Computed values

Calculations on a Co atom (bonded to 5 C and Co; one of 2 alike) of intact adsorbed dicobalt hexacarbonyl tert-butylacetylene on hydroxylated (-111) surface of monoclinic HfO2 with 2.3 terminal and 2.3 bridging OH groups per nm² (adsorbate coverage of 0.76 per nm²) with r2SCAN on r2SCAN+rVV10 geometries (remark: less sure, as electrons probably drifted into a level that the hole pulls down) yield a Q_Bader of Co (final state, incl. core-hole charge) of 0.40 e and a Bader electrons gained by the adsorbate upon core-hole creation (overestimates the charge transfer) of 0.15.

With r2SCAN on r2SCAN+rVV10 geometries, we obtain for a Co atom (in C5H5Co; bonded to 5 C, and to 3 Cu of the surface) of the adsorbed product of the step Co(C5H5)(CO)* → Co(C5H5)* + CO* (earlier: CoCp(CO)2 dissociates at its bond to CO) on clean Cu(111) (adsorbate coverage of 1.14 per nm²) (remark: may be in another magnetic state; the product may have lower forms) a net Bader charge of the cobalt atom in the ground state of 0.36 e, a Q_Bader of Co (final state, incl. core-hole charge) of 0.24 e and a Bader electrons gained by the adsorbate upon core-hole creation (overestimates the charge transfer) of 1.10.

Calculations on interstitial Co in amorphous Y2O3 (total cell charge -1, mean over cells of the lowest-energy site) with r²SCAN (remark: a learned potential made the glass; charge or spin leaves the guest in some cells) yield a Bader charge of Co of -0.32 e and a net magnetic moment (spin) of 2 μ_B.

With r²SCAN, we obtain for interstitial Co in amorphous ZrSiO4 (total cell charge +1, mean over cells of the lowest-energy site) (remark: a learned potential made the glass) a Bader charge of Co of 0.91 e and a net magnetic moment (spin) of 2 μ_B.